- Co5Te6, (10-11) film, about 11 Å thick, with Se for the outermost Te: r²SCAN theoretical band gap 0.00 eV
- Cu$_2$InGa$_5$P$_4$S$_4$ [I$\bar{4}$2m]: PET-OMAD-S (machine-learned potential) bulk modulus 78 GPa
- HfGeO$_4$ [C2/c]: r²SCAN lattice constant a 6.855 Å, lattice constant b 10.48 Å, lattice constant c 4.847 Å
- ZrAg$_2$ (100) surface [I4/mmm], film thickness 8.8 Å: r²SCAN+SOC surface energy 1.68 J/m2
- TiAuAl (11$\bar{2}$0) surface [P$\bar{6}$m2], film thickness 8.7 Å: r²SCAN+SOC (remark: doubtful: it includes the strain energy of another functional's geometry) surface energy 1.82 J/m2
- LiS [Fmmm]: HSE electron effective mass 0.54 m_e
- K$_2$LiGaAs$_2$ (110) surface [Cmce], film thickness 4.8 Å: GAM electron affinity 2.16 eV
- Heusler MgPd$_2$Sb, bismuth-for-antimony substitution, on 1 of 8 sublattice sites: optB88-vdW density of states within about 0.4 eV of the Fermi level 0.322 states/eV per atom
- CsTiO$_6$I [C2]: r²SCAN electron effective mass 0.87 m_e
- L12 Pd$_3$Sn [Pm$\bar{3}$m], zinc-for-tin substitution, on 1 of 8 sublattice sites: optB86b-vdW theoretical gap between filled and empty levels 0.000 eV
- CsVMo$_2$O$_8$ [P$\bar{3}$], niobium-for-molybdenum substitution, on 1 of 6 sublattice sites: r²SCAN0 (remark: doubtful) theoretical widest gap near the Fermi level 2.062 eV
- HfTiSe$_2$Te$_2$ [P3m1]: r²SCAN+D3(BJ) lattice constant a 3.753 Å, lattice constant c 25.78 Å
- Ca$_3$Ag$_3$AsSb$_2$ (10$\bar{1}$0) surface [P$\bar{6}$2m], film thickness 6.3 Å: r²SCAN (remark: doubtful) work function 3.29 eV
- Cs5CuBi2 [R-3m]: GGA-PBEsol formation energy -0.31 eV/atom
- Ga3AlN3As [Pm], neutral N vacancy (site 4 of 6), 32-atom cell, from the pure elements: MACE-MPA-0 (machine-learned potential) formation energy 2.30 eV
- BaPt$_4$Si$_4$ (100) surface [I4/m], film thickness 4.2 Å: r²SCAN+SOC (remark: doubtful) density of states within about 0.2 eV of the Fermi level 0.358 states/eV per atom